* SiH$_{3}$(ads) → SiH$_{2}$(ads) + H(ads) over Si-precovered (14.4 per nm²) Ru/Si-terminated RuSi(110) of the CsCl type, 0.97 nm² cell: r2SCAN+rVV10//rev-vdW-DF2 (remark: the same calculation in rev-vdW-DF2 missed its lab check on clean surfaces' barriers; the surface itself rearranges; the barrier may be too high, as the path starts above the reactants' lowest state) activation barrier from the adsorbed reactant 0.83 eV, reverse activation barrier from the separately adsorbed products 0.99 eV
* the aqueous cleavage of the Ge-Ge bond of Ge(OH)3-GeH3 (a cluster model of germanium) by HF2⁻ with NH4⁺, 3 further explicit waters, etchant at 1 mol/L, its parts already together, associative path: ωB97M-V/SMD//B3LYP-D4 (remark: this method missed its lab check; the change with temperature is unreliable; ωB97M-V's barriers for Ge and SiGe are far above those from measured etch rates) Gibbs energy barrier at 80 °C (largest rise from the reactants or any minimum reached first) 158.8 kJ/mol, log10 of the Eyring rate per bond in s⁻¹ (80 °C, 1 mol/L of preassociated etchant) -10.6
* amorphous HfO2 on amorphous Al2O3, Hf atom (bonded to 5 O at 1.97 to 2.11 Å; 6.0 Å from the defect's centre; 0.8 Å into the amorphous HfO2 from the interface) at interstitial H (charge +1; 1.9 Å into the amorphous Al2O3 from the interface) in a stack: r2SCAN ΔSCF on HSE06 geometries (remark: atoms' shifts narrowly missed their lab check; one small model of the interface; the frozen core made Hf's shifts 21% too large in test molecules) core-level Hf 4f binding-energy shift (relative to the mean line inside the amorphous HfO2 without the defect) 0.17 eV
* amorphous indium zinc oxide with an atomic In:Zn ratio of 1:5, O atom (neighbours Zn at 1.98 Å (which has 4 O), Zn at 2.00 Å (4 O), In at 2.08 Å (5 O), In at 2.29 Å (6 O)), defect-free, quenched sample 5, 1 eV broadening, energy scale calibrated to ZnO's measured peak: LAK with a full core hole on r2SCAN geometries (remark: such values missed their lab check; a learned potential made the glass) onset of the O K-edge absorption (where the cross-section reaches 0.25 Mb) 531.69 eV, centroid of the O K-edge absorption (over 528 to 548 eV) 538.36 eV, peak energy of the O K-edge absorption (1st of 2 peaks) 533.7 eV, peak energy of the O K-edge absorption (2nd of 2 peaks) 537.1 eV